{"compound": "open-framework silicon (Si24)", "system": "substitutional Te impurity (Te_Si) (site 2 of 3), 1/36 substitution", "method": "TPSSh", "maximum local spin moment [μB]": 0.000}
{"compound": "Sr4IrO6", "space_group": "R-3c", "method": "r2SCAN+rVV10", "maximum local spin moment [μB]": 0.513}
{"compound": "BiCl6CoTl", "space_group": "P312", "system": "(11-20) surface plane, film 10.0 angstroms in thickness", "method": "r2SCAN meta-GGA", "remark": "doubtful: the cell isn't fully relaxed", "maximum local spin moment [μB]": 2.636}
{"compound": "Sc2MnNiO6", "space_group": "P21/c", "method": "HISS", "remark": "not the ground state", "maximum local spin moment [μB]": 2.797}